Computed values

formula & space group & system & theory & remark & highest zone-center phonon [cm⁻¹] \\
\hline
K$_{2}$TlPO$_{4}$ & I$\bar{4}$2m & - & HSEsol & without LO-TO splitting & 1008 \\
TiTa$_{4}$ & R$\bar{3}$m & - & DFT-LDA & without LO-TO splitting & 203 \\
Hf2CoP & Amm2 & - & SevenNet-0 (machine-learned potential) & without LO-TO splitting & 286 \\
Rb$_{3}$CuI$_{2}$ & Immm & +1.5% (001) biaxial strain & HSE06 hybrid DFT & without LO-TO splitting & 70 \\
Mg$_{2}$GeSe$_{4}$ & I$\bar{4}$2m & - & HSE06 hybrid DFT & without LO-TO splitting & 296 \\
Ti$_{3}$N & P6$_{3}$22 & - & GGA-PBEsol & without LO-TO splitting & 601 \\
Al$_{3}$N$_{2}$P & I$\bar{4}$m2 & - & HSE06 hybrid DFT & without LO-TO splitting & 680 \\
Ta4Cr & I4/m & - & r2SCAN meta-GGA & without LO-TO splitting & 226 \\
Y$_{2}$SiMoO$_{8}$ & I$\bar{4}$ & in the unit cell of Y$_{2}$GeMoO$_{8}$ & CHGNet 0.3.0+D3(BJ) (machine-learned potential) & without LO-TO splitting & 840 \\
Cd$_{4}$Se$_{2}$STe & Pm & - & GGA-PBEsol & without LO-TO splitting & 258 \\
VWCN & R$\bar{3}$m & - & SevenNet-l3i5 (machine-learned potential) & without LO-TO splitting & 779 \\
Al$_{4}$NAs$_{2}$P & I$\bar{4}$ & - & PET-OMAD-S (machine-learned potential) & without LO-TO splitting & 572 \\
HfSn3S3Se5 & P3m1 & +1.5% uniaxial strain along [11-20], other dimensions held & SevenNet-0+D3(BJ) (machine-learned potential) & without LO-TO splitting & 287 \\
TlInS & Cmcm & -2.4% biaxial strain in the (001) plane & r2SCAN meta-GGA & without LO-TO splitting & 224 \\
MgCdZn$_{2}$S$_{4}$ & R3m & -3.6% [11$\bar{2}$0] uniaxial strain & GGA-PBEsol & without LO-TO splitting & 384 \\
Sc$_{2}$PdCu & P4/mmm & - & MACE-MPA-0 (machine-learned potential) & without LO-TO splitting & 192 \\